| compound | system | functional | remark | (0/1-) thermodynamic transition level below the conduction band edge [eV] | (1-/2-) thermodynamic transition level below the conduction band edge [eV] | (0/1-) thermodynamic transition level above the valence band edge [eV] | (1-/2-) thermodynamic transition level above the valence band edge [eV] |
|---|---|---|---|---|---|---|---|
| O_i in low-density a-InGaZnO₄ (ρ = 5.24 g/cm³) | at a site where it rests at charge 0 as a peroxide ion, with O bonded to Ga at 1.93 Å, In at 2.14 Å, and O bonded to In at 2.24 Å, Zn at 2.31 Å, In at 2.31 Å | HISS | a learned potential made the glass; not checked against measurements, and a related check on crystals missed; a single hole may be bound too weakly; one site in one model | 0.84 | 1.33 | 2.44 | 1.96 |